| compound | space group | case | theory | remark | result | measured |
|---|---|---|---|---|---|---|
| ordered In₀.₈Al₀.₂As₀.₈Sb₀.₂ | #8 | - | HSE06 hybrid DFT | - | theoretical band-gap energy 0.51 eV | - |
| C11b Ti₂Pd | - | Sc_Ti, 1-in-18 replacement | optB86b-vdW | - | DOS near EF (about ±0.4 eV) 0.809 states/eV per atom | - |
| (110) Ti₂CoCu surface | #225 | 4.2 Å slab | DFT (PBEsol) | - | work function φ 4.00 eV | - |
| VPd₂Ag | #123 | Pt_Pd, 1-in-16 replacement | HSE06 hybrid DFT | - | substitution energy E_sub -0.46 eV | - |
| stannite Cu₂CdGeTe₄ | - | Ti_Cd, 1-in-5 replacement | r2SCAN+rVV10 | doubtful: the moment doesn't fit the electron count, so bands are partly filled on this k-mesh | net spin magnetisation per cell 1.25 Bohr magnetons; largest local spin magnetic moment μ_spin 1.151 Bohr magnetons | - |
| monoclinic FeNbO4 | P2/c | neutral H interstitial, 24-atom cell | DFT (PBEsol) | - | net spin magnetisation per cell 17 Bohr magnetons; largest local spin magnetic moment μ_spin 3.893 Bohr magnetons | - |
| Fe₅Co₃ | #139 | - | PBEsol+DMFT | - | theoretical band-gap energy 0.00 eV | - |
| (100) IrF₄ surface | #43 | 14.0 Å slab | DFT-LDA | doubtful: the smearing may have much effect on the result | net spin moment 0.31 μ_B/atom | - |
| (100) TaGeSb surface | #129 | 7.4 Å slab | HISS+SOC | doubtful: it includes the strain energy of another functional's geometry | surface energy per unit area 1.73 J/m^2 | - |
| (110) Fr₂Se₃ surface | #36 | 6.5 Å slab | r2SCAN+D3(BJ) | - | theoretical band-gap energy 1.63 eV | - |
| Zr₂TiVS₈ | #164 | - | HSE06+D3(BJ) | - | theoretical largest energy gap near the Fermi level 0.241 eV; theoretical gap between the highest occupied and lowest unoccupied levels 0.241 eV; largest local spin magnetic moment μ_spin 1.363 Bohr magnetons | - |
| RhNi₃ | #194 | - | DFT (PBEsol) | - | volume 11.4 Å³/atom | - |
| ordered NbAs₀.₅P₀.₅ | #8 | - | r2SCAN+rVV10 | doubtful: it includes the strain energy of another functional's geometry | formation energy per atom -0.93 eV atom⁻¹ | - |
| BaCu₂Al₃ | #63 | Ni_Cu, 1-in-8 replacement | r2SCAN meta-GGA | - | DOS near EF (about ±0.4 eV) 0.294 states/eV per atom | - |
| TiRh₅Zn₂ | #139 | - | HSE06 hybrid DFT | - | DOS near EF (about ±0.2 eV) 0.354 states/eV per atom | - |
| (101) W₆Mo surface | #139 | 9.4 Å slab | DFT (PBEsol) | - | DOS near EF (about ±0.2 eV) 0.787 states/eV per atom | - |
| Hf₂ZrNb₂S₁₀ | #156 | vanadium replacing Nb (site 1 of 2), 1-in-6 replacement | r2SCAN+D3(BJ) | - | a-axis length 3.553 Å; cell length c 29.17 Å; mean distance between the dopant and its 6 nearest neighbours 2.488 Å; atomic volume change ΔΩ/Ω0 0.226 % | - |
| Cu₂ZrS₃ | #12 | - | r2SCAN meta-GGA | - | me* 0.83 m_e | - |
| (001) SnO₂ surface | #62 | 11.3 Å slab | r2SCAN+D3(BJ) | - | electron affinity (EA) 6.43 eV | SnO2 (P42/mnm): electron affinity 4.8 eV |
| TiNb2Mn3 | P4/mmm | (110) surface, 6.4 Å film | DFT (PBEsol) | - | mean NN distance 2.547 Å; distance between the top and bottom atomic planes of the slab 4.408 Å; minimum atomic pair distance r_min 2.494 Å | - |
| (100) ordered Ga₀.₄Al₀.₆P surface | #5 | 4.3 Å slab | PET-OMAD-S+D3(BJ) (machine-learned potential) | - | surface energy per unit area 1.47 J/m^2 | - |
| ordered InP₀.₅As₀.₅ | #156 | - | r2SCAN meta-GGA | - | a-axis length 3.917 Å; cell length c 6.679 Å | - |
| (100) YInV₂O₈ surface | #119 | 7.0 Å slab | r2SCAN meta-GGA | - | E_vac − E_VBM 7.68 eV | - |
| Au₄Zn₃In | #123 | neutral V_Zn (site 2 of 3), 32-atom supercell, elemental reference states | PET-OMat-S (machine-learned potential) | - | defect formation energy 0.40 eV | - |
| MgScNiCu | #216 | Zr_Sc, 1-in-8 replacement | DFT-LDA | doubtful: it includes the strain energy of another functional's geometry | substitution energy E_sub 0.06 eV | - |
| InAl₂B₂As₅ | #8 | - | r2SCAN meta-GGA | - | volume 19.8 Å³/atom | - |
| CaCoNiGe₂ | #119 | - | MVS | - | net spin moment 0.27 μ_B/atom | - |
| (112̄0) CaNbO₃ surface | #161 | 8.3 Å slab | r2SCAN meta-GGA | - | surface energy per unit area 1.34 J/m^2 | - |
| VIn2AlO6 | R3 | neutral In vacancy (site 2 of 2), 40-atom cell | HSE06 hybrid DFT | - | theoretical largest energy gap near the Fermi level 2.337 eV; theoretical gap between the highest occupied and lowest unoccupied levels 2.337 eV; net spin magnetisation per cell 5 Bohr magnetons; largest local spin magnetic moment μ_spin 1.663 Bohr magnetons | - |
| Fe₁₃Ge₃ | #221 | Mo_Ge, 1-in-6 replacement | r2SCAN meta-GGA | doubtful | DOS near EF (about ±0.4 eV) 0.613 states/eV per atom; spin polarisation in the vicinity of the Fermi level -37.80 %; net spin magnetisation per cell 64.67 Bohr magnetons; largest local spin magnetic moment μ_spin 2.885 Bohr magnetons | - |
| MgSnN2 | - | (100) film, about 9 Å thick ({10-10} on the underlying hexagonal axes), with Si for the outermost Sn | HSE06 hybrid DFT | - | electron affinity (EA) 3.55 eV | - |
| (100) Pb₃Sn₂SeTe₄ surface | #139 | 8.9 Å slab | HISS | - | theoretical smallest direct gap 1.024 eV | - |